Simulation summary

Experiment gives CrCl2I (phase not stated) a formation enthalpy of -100 kcal/mol (298 K). Calculations on orthorhombic CrCl2I (Cmcm) with HSE06 (remark: not the ground state; doubtful: it includes the strain energy of another functional's geometry) yield a formation energy of -1.18 eV per atom. Calculations on Ag2CdSnS3Se (Cm) with HSE06 yield a formation energy of -0.45 eV per atom. With r2SCAN, we obtain for orthorhombic Re6Fe6AlGa3 (Fmm2) a formation energy of 0.07 eV per atom. With HSE06, we obtain for tetragonal Cd4SnS5 (I4/mmm) (remark: doubtful: it includes the strain energy of another functional's geometry) a formation energy of -0.58 eV per atom.